With DFT (PBEsol), we obtain for Gd on In's site in zinc-blende InAs (F-43m) (neutral) (remark: the host's gap nearly or wholly closes in this functional) a Gd–As bond-stretching force constant (4 nearest As neighbours) of 6.0 eV/Å².